Simulation summary

r2SCAN on HSE06 geometries predicts that the carbon-scandium pair (C_Si–Sc_Si) in 4H-SiC (No. 186) (4H polytype, charge 0, spin 1/2, on the hexagonal site of Si and the quasi-cubic site of Si, about Cs symmetry, nucleus: Si with 4 C at 1.87 to 1.89 Å, 1.87 Å from the atom with the most spin) has a spin-up minus spin-down electron count in the atom's Voronoi cell of 0.003 electrons.